First-principles data

According to DFT (r2SCAN), Fe3Sn2S2 [R-3m, No. 166] has a shear modulus G of 48 GPa and a modulus of elasticity in tension of 118 GPa.

According to DFT (r2SCAN), NiPd2GaTe2 [P6_3/mmc, No. 194] has a total magnetic moment per atom of 0.00 μB/atom.

At the hybrid DFT (HSE06) level, Ag2In2Mo9S11 [C2/c, No. 15] shows a theoretical band-gap energy of 1.28 eV.

At the PBE0 level, NaScTi2O6 [R3, No. 146] shows an εs of 22.4.

According to rev-vdW-DF2, PdAs2Te2 [R-3m, No. 166] has a total magnetic moment per atom of 0.00 μB/atom.

According to DFT (r2SCAN), Ti6PdAs [Pm-3, No. 200] has a formation energy per atom of -0.47 eV atom⁻¹.

At the DFT (r2SCAN) level, a (211) slab of Fe5CoB2 [Pmn2_1, No. 31] shows a surface energy per unit area of 2.61 J/m².

According to hybrid DFT (HSE06), MgMnTeO6 [P4_2nm, No. 102] has a largest atomic magnetic moment of 2.62 μ_B, a magnetization of 0.38 T and a FM stabilisation energy against the most favourable competing order of 2 meV per magnetic atom.

At the r2SCANh level, La2InN3 [C2/c] shows an atomic volume of 17.3 Å³/atom.

According to r2SCAN+rVV10, Ba12CoHf10NbO36 [R3m] has a ρ of 7.99 g/cm^3, a signed distance to the hull of all other phases (positive above) of 27 meV per atom and a cohesive energy (E_coh) of 7.02 eV atom⁻¹.

According to r2SCAN+rVV10, KLiBa2Ag2Po2Te4 [Pmmn, No. 59] has a lowest of the three principal plasma energies of 0.07 eV, an intermediate-to-maximum principal plasma frequency ratio of 0.98, a solar absorptance αs (flat surface) of 53 %, a light transmittance τv of a layer of thickness 10 nm under daylight illumination of 84 %, a plasmonic quality factor −ε1/ε2 at 633 nm of 0.00 and a reflectance at 633 nm of 46 %.

According to DFT (r2SCAN), a (210) slab of K2BiIrO6 [Fm-3m, No. 225] has a surface energy per unit area of 0.45 J/m².

At the DFT (r2SCAN) level, Tl2GaGe2Si2BO12 [I-4] shows a formation energy per atom of -2.17 eV atom⁻¹.

At the MPB, on r2SCAN with the gap of G₀W₀@r2SCAN level, Ca3Lu2Ta2Mo3O20 [C2/c] (gap: G0W0) shows a minimum wavelength for anomalous GVD in a waveguide of 546 nm.

At the DFT (r2SCAN) level, Mg4Ni6Ge2AsO16 [R3m] shows an atomic volume of 9.9 Å³/atom.

At the DFT (r2SCAN) level, NaPbZrVO6 [R3m, No. 160] shows a total magnetic moment per atom of 0.00 μB/atom.

At the r2SCAN with spin-orbit coupling level, Ru3Ge4Sb3 [Im-3m, No. 229] shows an E_inv (r2SCAN, negative for inverted bands) of 0.06 eV.

According to PBEsol+U, Na4Eu(CN2)3 [Im-3m, No. 229] has an electronic part of the relative permittivity (εel) of 3.49, a min. optical phonon freq. of 72 cm^-1, a highest optical phonon frequency for q → 0 including the nonanalytic term of 2090 cm^-1 and a Pekar factor 1/ε∞ − 1/ε_0 of 0.208.

According to DFT (r2SCAN), Zr3TiO8 [I-42m, No. 121] has an electronic part of the relative permittivity (εel) of 5.25, a min. optical phonon freq. (Γ point) of 103 cm^-1, a highest optical phonon frequency for q → 0 including the nonanalytic term of 799 cm^-1 and an average frequency ω_avg of the polar lattice vibrations of 129 cm^-1.

According to hybrid DFT (HSE06), BPH4 [Pmn2_1, No. 31] has a theoretical band-gap energy of 5.82 eV.

According to DFT (r2SCAN), Cd2Ni2SnSbO8 [P2/m, No. 10] has a largest atomic magnetic moment of 1.64 μ_B, a magnetization of 0.00 T, an absolute value of the spin polarization at EF of 0.00 % and a FM stabilisation energy against the most favourable competing order of -5 meV per magnetic atom.

At the hybrid DFT (HSE06) level, LiTaCoIn [F-43m] shows a theoretical band-gap energy of 1.40 eV.

According to hybrid DFT (HSE06), Li2Zn2InGaP4 [Pmm2] has a theoretical smallest valence-to-conduction band separation at the same k-point of 1.75 eV, a ρ of 4.04 g/cm^3 and a signed distance to the hull of all other phases (positive above) of 39 meV per atom.

At the r2SCAN+rVV10 level, In4Se3S [P63mc] shows a bulk elastic modulus of 29 GPa.

At the hybrid DFT (HSE06) level, Sr6PbFe4O10Br4Cl2 [Pmm2, No. 25] (remark: or more, without spin-orbit coupling) shows a largest eigenvalue of the HSE06 hole effective mass tensor of 50 m_e.

According to phonons at Γ and the response to a field (r2SCAN), BaSrHgSn [P4/nmm, No. 129] (temperature: 300, bands: hse06, carriers: holes, doping: 19) has an ε_static as supplied to AMSET of 62.0 and an effective polar-mode energy Epo of 11 meV.

According to hybrid DFT (HSE06), VIrGe [F-43m, No. 216] has an atomic volume of 16.1 Å³/atom.

At the Eliashberg theory (on r2SCAN's linear response, with PBEsol's spin-orbit correction) level, HfNb4N [P4/nmm] (spin-orbit: if heavy) shows an isotropic Eliashberg Tc of 11.0 K, an anisotropic Eliashberg Tc (r2SCAN, with any spin-orbit correction) of 11.1 K, an electron-phonon mass enhancement parameter λ of 1.04, an Allen-Dynes logarithmic average frequency ωln (r2SCAN, any SOC correction included) of 14.9 meV, an electronic heat capacity coefficient calculated with r2SCAN, after any correction for spin-orbit interaction of 24.77 mJ/(mol K²) and a clean-limit London penetration depth (r2SCAN, with any spin-orbit correction) of 53 nm.

At the isotropic Eliashberg theory in r2SCAN level, MoB3 [R-3m, No. 166] shows an isotropic Eliashberg Tc of 0.0 K.

At the DFT (r2SCAN) level, HgS2 [Pnnm, No. 58] shows a formation energy per atom of -0.04 eV atom⁻¹.

According to hybrid DFT (HSE06), GaSbTe [R-3m, No. 166] has a theoretical band-gap energy of 0.24 eV.

At the DFT (r2SCAN) level, Ge3Si [P-4m2, No. 115] (temperature: 300) shows a lattice contribution to the c-axis thermal conductivity at 300 K from Boltzmann transport theory at the r2SCAN level of 48.98 W/(m·K) and a lattice thermal conductivity enhancement on isotopic purification at 300 K (r2SCAN) of 16.7 %.